First-principles data

formula; symmetry; system; theory; ionization potential [eV]
In2B2PAs3; Cm; (0 1 0) face, 3.7 Å thick layer; DFT-LDA; 5.39